DFT results

Within HSE06, the nitrogen-on-oxygen substitutional defect in amorphous indium-gallium-zinc oxide (In:Ga:Zn molar ratio of 1:1:2) (at an O site originally bonded to Ga at 1.88 Å, Zn at 2.02 Å, Zn at 2.07 Å, Zn at 2.08 Å, Fermi level at the conduction band minimum, against ½N2 and ½O2) (remark: a learned potential made the glass; not checked against measurements, and a related check on crystals missed; one site in one model; may include the glass's own relaxation) is found to have an energy of formation for charge state +1 of 6.26 eV.
an adlayer of TiCp on Si-terminated C54-TiSi2(111) (1.36 nm² cell) was studied in optB88-vdW//rev-vdW-DF2 (remark: not checked against measurements), where its mean energy of formation per adsorbate from Ti(s), CH₄(g) and H₂(g) at 0.7 per nm² equals 3.07 eV, its mean energy of formation per adsorbate from Ti(s), CH₄(g) and H₂(g) at 1.5 per nm² equals 3.05 eV, its mean energy of formation per adsorbate from Ti(s), CH₄(g) and H₂(g) at 2.2 per nm² equals 3.12 eV, its mean energy of formation per adsorbate from Ti(s), CH₄(g) and H₂(g) at 2.9 per nm² equals 3.14 eV and its mean energy of formation per adsorbate from Ti(s), CH₄(g) and H₂(g) at 4.4 per nm² equals 4.07 eV.
the gas-phase electron-impact ion-pair formation e⁻ + (CuBr)2 → CuBr⁺ + CuBr⁻ + e⁻ was studied in r²SCAN-D4//ωB97X-D3(BJ) (remark: not checked against measurements), where its reaction threshold energy from thermochemistry at 0 K equals 10.28 eV.
Within ωB97X-D3(BJ), gaseous SH(OEt)⁺ (doublet, cation of: ethoxohydridosulfur) is found to have a S–H distance (center to ligand) of 1.354 Å, a S–O interatomic distance of 1.554 Å and an angle between the S–H and S–O bonds of 96 °.